Calculated properties

Formula; Symmetry; Theory; Result
AuZnGa; F-43m; MACE-MPA-0 (machine-learned potential); bulk modulus B_0 71 GPa
Ge3C; R3m; PET-OMat-S (machine-learned potential); average volume per atom 17.6 Å³/atom